* gas-phase dissociative electron attachment e⁻ + Hf(NHMe)4 → Hf(NHMe)3⁻ + NHMe: r²SCAN-D4//ωB97X-D3(BJ) (remark: not checked against measurements) thermodynamic threshold (T = 0 K) 3.92 eV
* gas-phase EI fragmentation ZrClI + e⁻ → [ZrCl]⁺ + I + 2e⁻: B2GP-PLYP-D3(BJ)//ωB97X-D3(BJ) (remark: not checked against measurements) thermodynamic threshold (T = 0 K) 10.55 eV
* H atom elimination from In(O)H upon gas-phase electron capture to leave the InO⁻ anion: CCSD(T)//ωB97X-D3(BJ) (remark: not checked against measurements) thermodynamic threshold (T = 0 K) 0.17 eV
* gas-phase dissociative ionization e⁻ + InMe(OSiMe3) → In(OSiMe3) + CH3⁺ + 2 e⁻: B2GP-PLYP-D3(BJ)//ωB97X-D3(BJ) (remark: not checked against measurements) thermodynamic threshold (T = 0 K) 10.23 eV
* gas-phase dissociative electron attachment e⁻ + In(allyl)Me → In(allyl)⁻ + CH3: CCSD(T)//ωB97X-D3(BJ) (remark: not checked against measurements) thermodynamic threshold (T = 0 K) 0.61 eV
* gas-phase dissociative ionization e⁻ + AlMe3(NH3) → AlMe2(NH3) + CH3⁺ + 2 e⁻: PBE0-D3(BJ)//ωB97X-D3(BJ) (remark: not checked against measurements) thermodynamic threshold (T = 0 K) 13.50 eV
* the gas-phase dissociative electron attachment e⁻ + RuO2H → RuO2⁻ + H: ωB97M-V//ωB97X-D3(BJ) (remark: not checked against measurements) thermodynamic threshold (T = 0 K) 0.17 eV
* the gas-phase dissociative ionization e⁻ + CdBr → Cd + Br⁺ + 2 e⁻: CCSD(T)//ωB97X-D3(BJ) (remark: not checked against measurements) thermodynamic threshold (T = 0 K) 13.05 eV
* the gas-phase dissociative electron attachment e⁻ + ZrCl(NH2)2 → Zr(NH2)2⁻ + Cl: ωB97M-V//ωB97X-D3(BJ) (remark: not checked against measurements) thermodynamic threshold (T = 0 K) 4.99 eV
* electron-impact ion-pair formation from gas-phase HOF giving H⁺ and OF⁻: r²SCAN-D4//ωB97X-D3(BJ) (remark: not checked against measurements) thermodynamic threshold (T = 0 K) 15.57 eV
* gas-phase DEA reaction IrF₂(OH) + e⁻ → IrF(OH) + F⁻: CCSD(T)//ωB97X-D3(BJ) (remark: not checked against measurements) thermodynamic threshold (T = 0 K) 0.04 eV
* gas-phase ion-pair formation e⁻ + ZnMe(SiCl3) → ZnMe⁺ + SiCl3⁻ + e⁻: PBE0-D3(BJ)//ωB97X-D3(BJ) (remark: not checked against measurements) thermodynamic threshold (T = 0 K) 7.50 eV